DFT results

α-cristobalite SiO2(101) surface with 4.9 single silanol groups/nm², reaction Ga-O-H* + InMe3 → Ga-O-InMe2* + CH4 (next cycle's ligand exchange; following O-H* + GaMe3 → O-GaMe2* + CH4 and then O-GaMe2* + H2O → O-GaMe(OH)* + CH4 and then O-GaMe(OH)* + H2O → O-Ga(OH)2* + CH4; the grafted Ga is bonded to one O and one OH of the surface), lateral cell size 1.63 nm²; HSE06-D3(BJ)//r²SCAN+rVV10 (remark: not checked against measurements; the reference surface relaxed to a lower form; the starting fragment isn't quite the equation's); adsorption energy before reaction (negative if bound) -1.05 eV; reaction energy (from the separated reactants to the separated products) -1.81 eV; reaction energy (from the separated reactants to the adsorbed products, before desorption) -1.79 eV; desorption energy of the gaseous product -0.02 eV